According to transition-state theory on r2SCAN+rVV10, the reaction [C4H9S]* + HfI4 → I* + [C4H9S]HfI3 at a full inhibitor layer of butanethiol (bound by BuSH → C4H9S* + ½ H2; 6.1 per nm²) on bare Cu(111) (1.48 nm² cell, gas at 10 Pa) (remark: not checked against measurements; a higher saddle may lie on the way; a surface atom is drawn up, over an unknown barrier; an inhibitor lifts off the surface, over an unknown barrier; from a constrained structure, not a true saddle; includes a rearrangement of the surface; the top may be a constrained point on the way into the layer; with estimated vibrations) has a log10 of the net rate per site in s⁻¹ at 150 °C, ignoring competing reactions of -31.4, a log10 of the net rate per site in s⁻¹ at 250 °C, ignoring competing reactions of -25.7 and a log10 of the net rate per site in s⁻¹ at 350 °C, ignoring competing reactions of -21.7. According to RPBE, a vacancy of Sc in L12 Al3Sc (Pm-3m) (remark: not checked against measurements) has a relaxation volume of -6.7 Å3, a rate of change of formation energy with (001) in-plane biaxial tensile strain of 54 meV/% and a formation energy change per unit tensile strain under [100] uniaxial stress of 22 meV/%. According to HSE06 on r2SCAN geometries, a Zn atom (neighbours O at 1.93, 2.00 and 2.02 Å; H at 1.96 Å; nearest metal Ga at 2.92 Å; 1.96 Å from the defect) at an O vacancy holding one H (charge 0; as H on metal; the missing O was bonded to 2 Ga and 1 Zn; nearest metals Ga at 1.8 Å, Zn at 2.0 Å, Ga at 2.9 Å, Zn at 3.0 Å and Zn at 3.1 Å) in amorphous Ga-Zn-O with Ga:Zn = 1:1 (remark: not checked against measurements; a learned potential made the glass; the isotropic part lacks core polarization; this form is never the stable one in HSE06) has a ⁶⁷Zn isotropic hyperfine parameter A_iso of 85.7 MHz, a zinc-67 principal hyperfine parameter A of smallest magnitude of 77.9 MHz, a zinc-67 principal hyperfine parameter A of intermediate magnitude of 83.6 MHz and a principal ⁶⁷Zn hyperfine coupling constant of largest magnitude of 95.6 MHz. According to r2SCAN+rVV10, Mg-Si codoped zincblende AlN with 4.17% and 4.17% of the cations replaced, respectively (stress-free, Al44Mg2Si2N48 SQS supercell, one configuration) (remark: not checked against measurements) has an energy relative to the wurtzite phase of 56.1 meV per formula unit.